Formula	Space group	Method	Result
CsAsSe6	Pmn21	a learned potential, on slabs that it relaxed and DFT didn't	⟨γ⟩_Wulff (MLIP-relaxed slabs, not DFT-relaxed) 0.15 J m⁻²; area fraction of the dominant facet family in the Wulff shape (MLIP-relaxed slabs, no DFT relaxation) 38 %; flatness of the Wulff construction from slabs optimized with a machine-learned interatomic potential and not with DFT 1.2; equilibrium morphology elongation (slabs optimised with an ML potential, not with DFT) 1.17; Wulff shape sphericity (MLIP-relaxed slabs, no DFT relaxation) 0.92
W25Re3GeAs	No. 99	r²SCAN	net magnetic moment μ 0.00 Bohr magnetons per atom